DFT results

When an H atom (neighbours Zn at 1.67 Å (which has 3 O), Zn at 1.69 Å (3 O); nearest O at 2.77 and 2.90 Å) at an O vacancy holding two H (charge +2; as one H on metal and a hydroxyl; the missing O was bonded to 1 In and 3 Zn; nearest metals Zn at 1.9 Å, Zn at 2.0 Å, Zn at 2.4 Å, In at 2.6 Å and Ga at 3.1 Å) in amorphous In-Ga-Zn oxide (In:Ga:Zn = 1:1:4) is calculated with r²SCAN (remark: such values missed their lab check, which had only other elements; a learned potential made the glass), the electric quadrupole coupling constant C_Q of the ²H nucleus is 0.051 MHz and the electric field gradient asymmetry parameter is 0.72. We ran LAK on r2SCAN geometries on an H atom (of a hydroxyl; nearest O at 0.969 and 2.06 Å; its O has Ga at 1.91 Å (which has 4 O), In at 2.24 Å (6 O)) at interstitial H (charge -1; as a hydroxyl; nearest metals Ga at 2.4 Å, In at 2.6 Å, In at 2.7 Å, In at 2.8 Å and In at 3.2 Å) in non-crystalline In–Ga–Zn oxide with [In]:[Ga]:[Zn] = 4:1:1 (remark: such values missed their lab check, which had only other elements; a learned potential made the glass; metals trap two of the electrons, and in HSE06 such forms are almost never as stable as charge +1; includes a lasting rearrangement of the glass) and found that its electric quadrupole coupling constant C_Q of the ²H nucleus is 0.285 MHz and its electric field gradient asymmetry parameter is 0.05. We ran HSE06 on r2SCAN geometries on an H atom (neighbours Zn at 1.71 Å (which has 4 O), In at 1.87 Å (4 O); nearest O at 2.70 and 2.76 Å) at an O vacancy holding two H (charge 0; as two H on metals; the missing O was bonded to 2 In and 2 Zn; nearest metals In at 2.1 Å, Zn at 2.2 Å, Zn at 2.3 Å, In at 2.3 Å and Zn at 3.3 Å) in a-InZnO (In:Zn = 2:1) (remark: such values missed their lab check, which had only other elements; a learned potential made the glass) and found that its electric quadrupole coupling constant C_Q of the ²H nucleus is 0.079 MHz and its electric field gradient asymmetry parameter is 0.09. When an H atom (neighbours Zn at 1.64 Å (which has 3 O), Zn at 1.79 Å (4 O); nearest O at 2.58 and 2.74 Å) at interstitial H (charge -1; as H on metal; nearest metals Zn at 1.6 Å, Zn at 1.8 Å, In at 2.7 Å, Zn at 3.2 Å and Zn at 3.6 Å) in amorphous InGaZnO4 (cooled at 270 K/ps) is calculated with LAK on r2SCAN geometries (remark: such values missed their lab check, which had only other elements; a learned potential made the glass; the structure isn't a minimum in HSE06; usually not the lowest form at this charge), the electric quadrupole coupling constant C_Q of the ²H nucleus is 0.064 MHz and the electric field gradient asymmetry parameter is 0.43. We ran LAK on r2SCAN geometries on an H atom (neighbours Ga at 1.56 Å (which has 3 O); nearest O at 2.44 and 2.71 Å) at interstitial H (charge -1; as H on metal; nearest metals Ga at 1.6 Å, Ga at 2.5 Å, Ga at 2.5 Å, In at 2.9 Å and Ga at 3.2 Å) in a-InGaO (In:Ga = 1:1) (remark: such values missed their lab check, which had only other elements; a learned potential made the glass; usually not the lowest form at this charge) and found that its electric quadrupole coupling constant C_Q of the ²H nucleus is 0.080 MHz and its electric field gradient asymmetry parameter is 0.04. We ran r²SCAN on an H atom (of a hydroxyl; nearest O at 0.970 and 2.39 Å; its O has Ga at 1.91 Å (which has 5 O), Zn at 1.97 Å (3 O)) at interstitial H (charge -1; as a hydroxyl; nearest metals Ga at 2.4 Å, Zn at 2.4 Å, Zn at 2.7 Å, Zn at 3.1 Å and Zn at 3.2 Å) in a-GaZnO (Ga:Zn = 1:1) (remark: such values missed their lab check, which had only other elements; a learned potential made the glass; metals trap two of the electrons, and in HSE06 such forms are almost never as stable as charge +1; includes a lasting rearrangement of the glass) and found that its electric quadrupole coupling constant C_Q of the ²H nucleus is 0.285 MHz and its electric field gradient asymmetry parameter is 0.08. When an H atom (neighbours Ga at 1.62 Å (which has 4 O), Zn at 1.69 Å (2 O); nearest O at 2.42 and 2.52 Å) at an O vacancy holding two H (charge 0; as two H on metals; the missing O was bonded to 1 Ga and 3 Zn; nearest metals Zn at 1.6 Å, Ga at 1.9 Å, Zn at 1.9 Å, Zn at 3.0 Å and Zn at 3.2 Å) in a-GaZnO (Ga:Zn = 1:2) is calculated with r²SCAN (remark: such values missed their lab check, which had only other elements; a learned potential made the glass), the electric quadrupole coupling constant C_Q of the ²H nucleus is 0.100 MHz and the electric field gradient asymmetry parameter is 0.10. We ran HSE06 on r2SCAN geometries on an H atom (neighbours In at 1.75 Å (which has 4 O); nearest O at 2.49 and 2.77 Å) at an O vacancy holding one H (charge -1; as H on metal; the missing O was bonded to 3 In; nearest metals Ga at 1.6 Å, In at 2.1 Å, In at 2.1 Å, In at 2.2 Å and In at 3.9 Å) in amorphous In-Ga-Zn oxide (In:Ga:Zn = 10:1:1) (remark: such values missed their lab check, which had only other elements; a learned potential made the glass; it may ionize in a larger cell; metals trap two of the electrons, and in HSE06 such forms are almost never as stable as charge +1) and found that its electric quadrupole coupling constant C_Q of the ²H nucleus is 0.057 MHz and its electric field gradient asymmetry parameter is 0.08. We ran HSE06 on r2SCAN geometries on an H atom (of a hydroxyl; nearest O at 0.974 and 2.52 Å; its O has Ga at 2.00 Å (which has 4 O), In at 2.28 Å (5 O), Zn at 2.37 Å (5 O)) at interstitial H (charge +1; as a hydroxyl; nearest metals Ga at 2.4 Å, Zn at 2.8 Å, In at 2.8 Å, In at 3.4 Å and In at 3.5 Å) in amorphous In-Ga-Zn oxide (In:Ga:Zn = 2:3:1) (remark: such values missed their lab check, which had only other elements; a learned potential made the glass) and found that its electric quadrupole coupling constant C_Q of the ²H nucleus is 0.280 MHz and its electric field gradient asymmetry parameter is 0.08. We ran LAK on r2SCAN geometries on an H atom (of a hydroxyl; nearest O at 1.016 and 1.47 Å; its O has Zn at 1.98 Å (which has 4 O), Ga at 2.08 Å (5 O), In at 2.21 Å (5 O)) at interstitial H (charge -1; as a hydroxyl; nearest metals Zn at 2.2 Å, Ga at 2.5 Å, Ga at 2.7 Å, In at 2.8 Å and Ga at 3.0 Å) in non-crystalline In–Ga–Zn oxide with [In]:[Ga]:[Zn] = 1:3:2 (remark: such values missed their lab check, which had only other elements; a learned potential made the glass; it may ionize in a larger cell; metals trap two of the electrons, and in HSE06 such forms are almost never as stable as charge +1; includes a lasting rearrangement of the glass) and found that its electric quadrupole coupling constant C_Q of the ²H nucleus is 0.151 MHz and its electric field gradient asymmetry parameter is 0.01. When an H atom (of a hydroxyl; nearest O at 0.999 and 1.54 Å; its O has Zn at 2.05 Å (which has 4 O), Zn at 2.06 Å (5 O), In at 2.18 Å (6 O)) at interstitial H (charge -1; as a hydroxyl; nearest metals Zn at 2.4 Å, Zn at 2.5 Å, Zn at 2.5 Å, Ga at 2.7 Å and In at 2.8 Å) in non-crystalline In–Ga–Zn oxide with [In]:[Ga]:[Zn] = 5:1:6 is calculated with LAK on r2SCAN geometries (remark: such values missed their lab check, which had only other elements; a learned potential made the glass; it may ionize in a larger cell; metals trap two of the electrons, and in HSE06 such forms are almost never as stable as charge +1; includes a lasting rearrangement of the glass), the electric quadrupole coupling constant C_Q of the ²H nucleus is 0.188 MHz and the electric field gradient asymmetry parameter is 0.06. When an H atom (neighbours In at 1.89 Å (which has 4 O), In at 1.92 Å (4 O); nearest O at 2.69 and 2.77 Å) at an O vacancy holding two H (charge 0; as two H on metals; the missing O was bonded to 4 In; nearest metals In at 2.1 Å, In at 2.4 Å, In at 2.7 Å, In at 2.8 Å and In at 3.5 Å) in In<sub>2</sub>O<sub>3</sub> (amorphous) is calculated with HSE06 on r2SCAN geometries (remark: such values missed their lab check, which had only other elements; a learned potential made the glass; includes a lasting rearrangement of the glass), the electric quadrupole coupling constant C_Q of the ²H nucleus is 0.051 MHz and the electric field gradient asymmetry parameter is 0.51. When an H atom (neighbours Zn at 1.69 Å (which has 3 O), Zn at 1.86 Å (4 O), Zn at 2.01 Å (2 O); nearest O at 2.72 and 2.90 Å) at an O vacancy holding one H (charge -1; as H on metal; the missing O was bonded to 4 Zn; nearest metals Zn at 1.8 Å, Zn at 1.9 Å, Zn at 2.1 Å, Zn at 2.7 Å and Zn at 3.1 Å) in amorphous In-Zn oxide (In:Zn = 1:5) is calculated with r²SCAN (remark: such values missed their lab check, which had only other elements; a learned potential made the glass; it may ionize in a larger cell; metals trap two of the electrons, and in HSE06 such forms are almost never as stable as charge +1; the sign means little, as η is near 1), the electric quadrupole coupling constant C_Q of the ²H nucleus is -0.037 MHz and the electric field gradient asymmetry parameter is 0.92. When an H atom (neighbours In at 1.80 Å (which has 5 O), In at 1.92 Å (5 O); nearest O at 2.48 and 2.51 Å) at interstitial H (charge -1; as H on metal; nearest metals In at 1.8 Å, In at 1.9 Å, Ga at 2.8 Å, Ga at 3.2 Å and In at 3.5 Å) in amorphous In-Ga oxide (In:Ga = 3:1) is calculated with r²SCAN (remark: such values missed their lab check, which had only other elements; a learned potential made the glass; usually not the lowest form at this charge), the electric quadrupole coupling constant C_Q of the ²H nucleus is 0.064 MHz and the electric field gradient asymmetry parameter is 0.24. We ran LAK on r2SCAN geometries on an H atom (neighbours Zn at 1.72 Å (which has 3 O), In at 2.14 Å (5 O), In at 2.36 Å (5 O), In at 2.44 Å (5 O); nearest O at 2.62 and 2.69 Å) at an O vacancy holding two H (charge +2; as one H on metal and a hydroxyl; the missing O was bonded to 3 In and 1 Zn; nearest metals Zn at 1.8 Å, In at 2.1 Å, In at 2.4 Å, In at 2.4 Å and Ga at 3.8 Å) in non-crystalline In–Ga–Zn oxide with [In]:[Ga]:[Zn] = 2:1:1 (remark: such values missed their lab check, which had only other elements; a learned potential made the glass) and found that its electric quadrupole coupling constant C_Q of the ²H nucleus is 0.027 MHz and its electric field gradient asymmetry parameter is 0.27. We ran r²SCAN on an H atom (of a hydroxyl; nearest O at 1.001 and 1.65 Å; its O has Ga at 1.87 Å (which has 4 O), In at 2.13 Å (5 O)) at interstitial H (charge +1; as a hydroxyl; nearest metals In at 2.5 Å, Ga at 2.5 Å, In at 2.6 Å, Ga at 3.0 Å and Ga at 3.0 Å) in non-crystalline In–Ga–Zn oxide with [In]:[Ga]:[Zn] = 1:2:1 (remark: such values missed their lab check, which had only other elements; a learned potential made the glass; includes a lasting rearrangement of the glass) and found that its electric quadrupole coupling constant C_Q of the ²H nucleus is 0.192 MHz and its electric field gradient asymmetry parameter is 0.16.